Calculated properties

Formula, System, Functional, Remark, Energy relative to AbBcA BcAaB stacking [meV per unit cell], Interlayer spacing between the facing atomic planes [Å]
bilayer of α-In2Se3-type Al2Se3 (fourfold side up) on α-In2Se3-type Al2Se3 (fourfold side down) in AbBcA AbCcA stacking, "sites lettered from the bottom, anions in capitals", LDA, not checked against measurements, 62.02, 3.831